Compound & Space group & Functional & ωp [eV] & Root-mean-square Fermi velocity [×10⁵ m/s] & ρ0 × λ [×10⁻¹⁶ Ω m²] & Minimum unscreened plasma frequency [eV] & Highest plasma frequency ωp in any direction [eV] & ρλ product along the best axis [×10⁻¹⁶ Ω m²] \\
\hline
SrMg2Pt3 & P6/mmm & r2SCAN meta-GGA & 5.32 & 7.33 & 13.4 & 4.30 & 6.93 & 9.01 \\